{"formula": "silylation intermediate (Pt(CH3)2(CO)2 + SiH4 → Pt(SiH3)(CH3)(CO)2 + CH4, gas phase)", "case": "singlet, whose only reacting bonds are the old Pt-C and the new Pt-Si", "xc": "PW6B95-D3(BJ)//ωB97X-D3(BJ)", "remark": "not checked against measurements", "relative enthalpy at 298 K (vs. separated reactants) [kJ mol⁻¹]": 44.1}
{"formula": "Si", "case": "substitutional Fe dopant (Fe_Si), charge -1, spin 5/2, about Td symmetry, nucleus: Si with 3 Si at 2.34 Å and 1 Fe at 2.39 Å, 2.39 Å from the atom with the most spin, mean of 4 alike", "xc": "PBEsol on HSE06 geometries", "remark": "not a gapped ground state in this method; the isotropic part lacks core polarization", "A_iso(²⁹Si) [MHz]": -4.82, "anisotropic ²⁹Si hyperfine constant b (A∥ = a + 2b) [MHz]": -3.05}
{"formula": "diamond-cubic Ge", "sg": "Fd-3m", "case": "vacancy of Ge, at the measured lattice, charge -3, spin 1/2, about C1 symmetry, nucleus: Ge with 4 Ge at 2.46 to 2.52 Å, 5.63 Å from the atom with the most spin", "xc": "PBEsol on HSE06 geometries", "remark": "probably depends on the cell's size; sensitive to the k-mesh", "local spin population from Voronoi analysis [electrons]": 0.015}
{"formula": "bare Mo(110)", "case": "reaction Mo(CO)6 → Mo(CO)5* + CO*, 1.12 nm² cell", "xc": "optB88-vdW//r²SCAN+rVV10", "remark": "r2SCAN+rVV10 missed its lab check on barriers; a higher saddle may lie on the way; the adsorbed molecule has a nearly broken bond", "energy barrier with respect to the adsorbed state [eV]": 0.19}